{"formula": "Zr2IrAuSn2", "sg": "R3m, No. 160", "case": "Ru_Ir, 1 in 4", "xc": "PBEsol", "lattice parameter a [Å]": 4.506, "doped-site bond distance d_avg, averaged over the 8 nearest neighbours [Å]": 2.705, "lattice volume change on a per-atom basis [%]": -0.014}
{"formula": "CdHgTe2", "sg": "P3m1", "case": "Ga substituting for Hg, 1 in 9", "xc": "r2SCAN", "lattice parameter a [Å]": 4.651, "length of lattice vector c [Å]": 7.560, "doped-site bond distance d_avg, averaged over the 4 nearest neighbours [Å]": 2.710, "lattice volume change on a per-atom basis [%]": -0.117}
{"formula": "Ni6In2BiSb", "sg": "P2, No. 3", "case": "v_Ni[0] (next to 2 Bi, 3 In, 5 Ni and 1 Sb), 30-atom cell, from the pure elements", "xc": "PBEsol", "formation energy [eV]": 0.6}
{"formula": "GeSi2", "sg": "C2/m, No. 12", "case": "v_Ge[0], 36-atom cell, Si-rich", "xc": "MACE-MPA-0 (machine-learned potential)", "formation energy [eV]": 2.6}
{"formula": "HfZrN2", "sg": "P-6m2", "case": "(11-20) surface, 9.5 Å film", "xc": "r2SCAN", "work function φ [eV]": 3.9}
{"formula": "ordered Sc0.5In0.5N", "sg": "C2/m, No. 12", "case": "(100) face, 6.8 Å film", "xc": "PBE", "IP [eV]": 4.0}
{"formula": "Ti2CuAl", "sg": "Cmmm, No. 65", "case": "Zr_Ti, 25% Zr", "xc": "PBEsol", "density of states N(E) averaged over approximately E_F ± 0.4 eV [states/eV per atom]": 0.923}
{"formula": "PdNi", "sg": "Pmmn, No. 59", "case": "(100) face, 5.4 Å film", "xc": "PBE", "near-E_F spin polarization [%]": -82.54, "maximum atom-resolved spin moment [Bohr magnetons]": 0.964}
{"formula": "NaNCO", "sg": "R3m, No. 160", "case": "(11-20) face, 8.6 Å film", "xc": "HSE06@PBE", "IP [eV]": 7.1}
{"formula": "K2Bi2SnS6", "sg": "P-31m, No. 162", "xc": "MACE-MPA-0 (machine-learned potential)", "G_VRH [GPa]": 12.68, "modulus of elasticity (Hill average) [GPa]": 32.76, "max. Γ phonon freq. (computed cell) [cm⁻¹]": 264.1, "Hill-averaged Poisson ratio": 0.292, "longitudinal wave velocity of the polycrystalline aggregate [km s⁻¹]": 3.214, "aggregate shear-wave velocity V_S [km s⁻¹]": 1.741}
{"formula": "Si2CGe", "sg": "Cm, No. 8", "case": "(010) face, 5.2 Å film", "xc": "PBE", "γ_surf [J m⁻²]": 1.1}
{"formula": "LiCr3O8", "sg": "Pnnm, No. 58", "case": "v_O[0] (site 1 of 3), 48-atom cell", "xc": "r2SCAN+rVV10", "remark": "not the ground state", "M_tot per cell [Bohr magnetons]": 14, "maximum atom-resolved spin moment [Bohr magnetons]": 2.290}
{"formula": "BaTaSbO6", "sg": "P312", "xc": "PBEsol", "elastic stiffness constant C13 [GPa]": 51.10, "elastic stiffness constant C33 [GPa]": 94.68, "elastic stiffness constant C44 [GPa]": 32.92, "Hill-averaged Poisson ratio": 0.316, "longitudinal wave velocity of the polycrystalline aggregate [km s⁻¹]": 4.777, "aggregate shear-wave velocity V_S [km s⁻¹]": 2.476}
{"formula": "NaCrSe2", "sg": "R-3m, No. 166", "case": "(11-20) face, 7.6 Å film", "xc": "PBE", "total magnetic moment per atom [μB/atom]": 0.8}
{"formula": "NbRu2Al", "sg": "Fm-3m", "case": "neutral Ru vacancy, 32-atom cell", "xc": "PBE", "average outward displacement of the defect's nearest neighbors [Å]": -0.063, "largest displacement of a host atom [Å]": 0.084}
{"formula": "LaIrSi3", "sg": "I4mm", "case": "neutral Ir vacancy, 25-atom cell, from the pure elements", "xc": "PBEsol", "formation energy [eV]": 3.7}
{"formula": "ZnCl2", "sg": "P42/nmc, No. 137", "case": "nanosheet, 1 layer", "xc": "PBE+D3(BJ)", "cleaving energy [J m⁻²]": 0.2}
{"formula": "CoPd", "sg": "R-3m", "case": "(11-20) surface, 7.9 Å film", "xc": "PBEsol", "density of states N(E) averaged over approximately E_F ± 0.2 eV [states/eV per atom]": 1.190, "maximum atom-resolved spin moment [Bohr magnetons]": 2.066}
{"formula": "InBNSb", "sg": "P3m1, No. 156", "case": "Si_N, under -1.2% of biaxial strain in the (0001) plane (on the ordered crystal's own axes), 11.1% Si", "xc": "PBEsol", "lattice parameter a [Å]": 3.555, "length of lattice vector c [Å]": 6.236, "mean dopant–nearest-neighbour distance [Å]": 1.968, "lattice volume change on a per-atom basis [%]": 1.452}
{"formula": "HfTiGeSi3", "sg": "C2, No. 5", "xc": "PET-OMat-S (machine-learned potential)", "B_0 [GPa]": 127}
{"formula": "NaYO2", "sg": "R-3m, No. 166", "case": "(11-20) face, 5.1 Å film", "xc": "HSE06@PBE", "IP [eV]": 5.1}
{"formula": "Nb2GeS", "sg": "Imm2, No. 44", "case": "(010) face, 6.9 Å film", "xc": "optB86b-vdW", "calculated band-gap energy [eV]": 0.0}
{"formula": "zinc-blende GaN", "sg": "F-43m", "case": "neutral Ga vacancy, 32-atom cell, N-rich", "xc": "r2SCAN", "formation energy [eV]": 6.1}
{"formula": "Co", "sg": "Fm-3m, No. 225", "case": "(001) face, 10.4 Å film", "xc": "PBEsol", "work function φ [eV]": 4.8, "experiment": "Co (fcc, Fm-3m): work function 5 eV"}